Computed values

When the H-transfer step from adsorbed H$_2$O to the Pt(111) surface, H$_2$O* → OH* + H* is calculated with RPBE//rev-vdW-DF2 (remark: not checked against measurements), the surface reaction energy ΔE, each adsorbate in its own cell is 0.82 eV.

When $\mathrm{Mg_{Y}}$ in Y$_3$Al$_5$O$_{12}$ garnet (using elemental reference phases for the atomic chemical potentials) is calculated with r2SCAN with HSE06 band edges (remark: not checked against measurements), the defect formation energy at mid-gap is 4.10 eV and the most stable charge state with the Fermi level at midgap is -1 e.

We ran ωB97M-V//ωB97X-D3(BJ) on gaseous Al(NMe2) (name: (dimethylamido)aluminium) and found that its Al 3s weight in the hole orbital created by vertical ionization is 57 %, its Al 3p weight in the hole orbital created by vertical ionization is 19 %, its N 2p weight in the hole orbital created by vertical ionization is 11 %, its N 2s weight in the hole orbital created by vertical ionization is 4 % and its hole-orbital RMS radius (vertical ionisation) is 1.7 Å.

We ran r2SCAN on r2SCAN+rVV10 geometries on the reaction Si-O + H2O → Si-OH + H-O of one molecule with one Si-O bond in a-Zn$_2$SiO$_4$ (single site picked for low TS energy, d(Si–O) = 1.62 Å, attacked Si coordination 4 O, leaving O coordination 1 Si + 2 Zn, angles to the bond at that O = 95°, 142°) (remark: barely checked against measurements; a learned potential made the glass; other bonds change too; probably about 0.2 eV too low, to judge by coupled cluster on molecules; the search is unsure in glasses with a metal; the attacked bond doesn't fully break; includes a lasting rearrangement of the glass) and found that its transition state energy E$_{TS}$ (referenced to the free gas and pristine glass) is 0.01 eV.

When a free-standing (-111) film of 3 cation layers cut from monoclinic (P21/c) Hf0.5Zr0.5O2 (Hf and Zr in alternate planes, with 4 × (O replaced by 2 F) on each face per 44 Å² cell) is calculated with r2SCAN+rVV10 (remark: the same calculation in HSE06 missed its lab check; the k-mesh can miss a band edge), the IE from the bulk valence band edge (two-face mean) is 9.76 eV.

We ran transition-state theory on r2SCAN+rVV10 on aniline adsorbed on bare NiAl(110) (0.92 nm² cell) (remark: not checked against measurements) and found that its Arrhenius activation energy for molecular desorption (250 °C) is 0.98 eV, its log10 A (s⁻¹), molecular desorption, 250 °C is 17.5, its log10 of the molecular desorption rate constant in s⁻¹ at 150 °C is 5.8, its log10 of the molecular desorption rate constant in s⁻¹ at 250 °C is 8.1, its log10 of the molecular desorption rate constant in s⁻¹ at 350 °C is 9.6 and its log10 of the molecular desorption rate constant in s⁻¹ at 450 °C is 10.6.

When Al substituting for Ga, with F added, near the a-Al$_2$O$_3$/a-InGaZnO$_4$ interface (a-InGaZnO$_4$ side of interface 1, d = 2.2 Å) is calculated with DFT-HSE06 (remark: one site in one model), the total spin moment in charge state 0 is 1 μB and the Hirshfeld spin moment of the O atom carrying the most spin, charge state 0 is 0.68 μB.

When hydroxylated m-HfO$_2$(001) (7.6 bridging OH nm⁻²) after exchange of 1.9 OH nm⁻² for Cl (1.05 nm² surface cell) is calculated with r2SCAN+rVV10 (remark: from a provisional projection), the ⟨ICOHP⟩ of intact Hf–O back bonds, before modification, surface Hf sites taking up 1 added Cl is -5.16 eV and the mean ICOHP of the intact Hf–O back bonds after modification, for surface Hf bonded to 1 added Cl is -5.03 eV.

When Zr on Ga's site in zinc-blende GaAs in F-43m is calculated with DFT-HSE06 (remark: this method missed its lab check), the highest stable charge state is 1 e and the lowest stable charge state is 0.00 e.

When perovskite SrTiO$_3$ with 1 Ti replaced by C in a supercell of 8 formula units (stress-free, space group P1, pseudocubic axes a ≤ b ≤ c, single domain at 0 K and fixed strain) is calculated with r2SCAN+rVV10 with PBEsol's Born charges and ε∞ (remark: this method missed its lab check; the cell is polar, so this may be a frozen ferroelectric's response; omits the quantum motion that keeps real SrTiO3 non-polar), the secant permittivity along b between ±1 MV/cm is 105, the polarization change ΔP along b under a field of 1 MV/cm applied in the stiffer sense is 7.16 μC/cm2, the energy stored per unit volume in a 1 MV/cm field along the stiffer of the ±b directions is 3.25 J/cm³, the change in polarization on applying 1 MV/cm along the softer of the ±b directions is 11.34 μC/cm2 and the charged energy density for a b-axis field of 1 MV/cm with the dielectrically softer polarity is 5.21 J/cm³.

We ran r2SCAN with semicore states on an O atom (bonded to 2 In and 2 Zn at 1.97 to 2.12 Å) in amorphous oxide with a metal composition of In:Ga:Zn = 1:1:2 (quenched, defect-free, sample ID 6) (remark: such values missed their lab check; a learned potential made the glass) and found that its nuclear quadrupole coupling constant C_Q of ¹⁷O is 1.52 MHz.

When tetrakis(dimethylamido)hafnium adsorbed on a full inhibitor layer of (dimethylamino)trimethylsilane (bound by SiMe3(NMe2) + H* → SiC3H9* + C2H7N; 2.7 per nm²), less one molecule per cell, on a-WO$_3$ surface (4.1 OH nm⁻²) representing the native oxide of tungsten (1.46 nm² supercell) is calculated with transition-state theory on rev-vdW-DF2//r2SCAN+rVV10 (remark: not checked against measurements; one patch of a glass that a learned potential made; with estimated vibrations), the log10 of the molecular desorption rate constant in s⁻¹ at 150 °C is 12.7.